Formula	Symmetry	Functional	Mean atomic volume [Å3/atom]
hexagonal Cd2Ti	P6/mmm	LDA	18.0
monoclinic ClCs5F4	C2/m	AM05	30.1